DFT results

According to r²SCAN, triclinic Ge2WO5 in P-1 has a density of 7.21 g/cm³ and a cohesive energy of 5.51 eV/atom.

According to r²SCAN, triclinic Cu5C2S in P1 has an energy of formation of 0.0 eV/atom.

According to r²SCAN, cubic CsW4O12 in Im-3m has a calculated band gap of 0.0 eV.

According to r²SCAN, trigonal Ti2BC in P-3m1 has a density of 4.60 g/cm³, an energy above competing phases of 47 meV/atom, a cohesive energy of 6.72 eV/atom and a states at Fermi level of 0.46 per eV per atom.

At the HSE level, rhombohedral CsZr3F13 in R-3m shows a bulk modulus in HSE06 of 37 GPa, a shear modulus in HSE06 of 18 GPa and a Young's modulus in HSE06 of 47 GPa.

At the r²SCAN+rVV10 level, the (211) surface plane of cubic MgTi2Te4 in Fd-3m shows a surface energy of 0.6 J/m2.

According to r²SCAN, ZnO in P63/mmc has an energy of formation of -1.4 eV/atom. Measurements on ZnO (hexagonal, P63mc) find a formation enthalpy of -350.5 kJ/mol (298 K).

At the r²SCAN level, the (001) surface plane of orthorhombic Cu3Sn in Cmcm shows a surface energy of 1.0 J/m2.

According to r²SCAN, hexagonal Re3IrN in P-6m2 has a density of 20.16 g/cm³, an energy above competing phases of 127 meV/atom, a cohesive energy of 6.97 eV/atom and a states at Fermi level of 0.54 per eV per atom.

At the HSE level, monoclinic In5Al7O18 in Cm shows a Young's modulus in HSE06 of 202 GPa, a shear modulus in HSE06 of 78 GPa and a bulk modulus of 167 GPa.

According to HSE, tetragonal ordered Mg0.75Zn0.25O in I4/mmm has a calculated band gap of 4.4 eV.

According to HSE, Ca4V3O7 in R-3 has a net moment of 0.0 μB/atom.